Calculated properties

Calculations on the gas-phase dissociative ionization e⁻ + GaMe(SMe) → Ga(SMe) + CH3⁺ + 2 e⁻ with r²SCAN-D4//ωB97X-D3(BJ) (remark: not checked against measurements) yield a thermochemical threshold E_th(0 K) of 11.36 eV.
With LAK on r²SCAN geometries, we obtain for an O atom (bonded to 2 In and 1 Zn; 3.93 Å from the defect) at an O vacancy (charge +2; the missing O was bonded to 3 In; nearest metals In at 2.1 Å, In at 2.2 Å, In at 2.2 Å, Zn at 3.0 Å and In at 3.2 Å) in amorphous InGaZnO4 (remark: such values missed their lab check; a learned potential made the glass) a ¹⁷O quadrupole coupling constant (C_Q) of 2.43 MHz.